With rev-vdW-DF2, we obtain for N2 adsorbed on Al/Co-terminated CoAl(110) precovered with 5.5 Al(CH3) per nm² (0.91 nm² cell) (remark: this method missed its lab check on clean surfaces) an E_ads (negative if bound) of -0.94 eV and a change in E_ads with respect to the pristine surface (positive = less strongly bound) of 0.00 eV.
Calculations on O2 on CH2CHCH2-precovered Ru(0001) (2.9 CH2CHCH2/nm²) (1.02 nm² cell) with RPBE//rev-vdW-DF2 (remark: the same calculation in rev-vdW-DF2 missed its lab check on clean surfaces; an adsorbed state may be short-lived) yield an E_ads (negative if bound) of -1.48 eV.